We ran rev-vdW-DF2 on gaseous GaC4Cl2H10N in the saturated vapor over solid Ga2(NHtBu)2Cl4 (molecular crystal, space group P21/c, 2 formula units per primitive cell) (remark: this method missed its lab check on differences between like compounds; melting and decomposition are ignored; this method overstates metal-organics' vapor pressures, on average over tenfold; a very soft mode may overstate the entropy and pressure; this functional's sublimation energies depend on the pseudopotentials) and found that its mole fraction x at the 1 Torr vapor-pressure temperature is 9.9e-07.
We ran rev-vdW-DF2 on gaseous CdBr2 in the saturated vapor over solid CdBr2 (layered structure, space group P63mc, 2 formula units per primitive cell) (remark: this method missed its lab check on differences between like compounds; melting and decomposition are ignored; this functional's sublimation energies depend on the pseudopotentials) and found that its mole fraction x at the 1 Torr vapor-pressure temperature is 1.
We ran r2SCAN+rVV10//rev-vdW-DF2 on gaseous Sn3(Me)6S3 in the saturated vapor over solid Sn3(Me)6S3 (molecular crystal, space group P21/c, 8 formula units per primitive cell) (remark: the same calculation in rev-vdW-DF2 missed its lab check on differences between like compounds; melting and decomposition are ignored) and found that its mole fraction x at the 1 Torr vapor-pressure temperature is 1.
When gaseous Hf2(NMe2)8 in the saturated vapor over solid Hf2(NMe2)8 (molecular crystal, space group C2/c, 2 formula units per primitive cell) is calculated with r2SCAN-D4//rev-vdW-DF2 (remark: the same calculation in rev-vdW-DF2 missed its lab check on differences between like compounds; melting and decomposition are ignored; this method overstates metal-organics' vapor pressures, on average over tenfold; a very soft mode may overstate the entropy and pressure), the mole fraction x at the 1 Torr vapor-pressure temperature is 1.4e-10.